Calculated properties

Task: estimate the r²SCAN+rVV10 result for Ag2CdGaSe4 [Pmn21].
Answer: density 5.79 g/cm³, energy above competing phases 65 meV/atom, cohesive energy 3.09 eV/atom and states at Fermi level 0.52 per eV per atom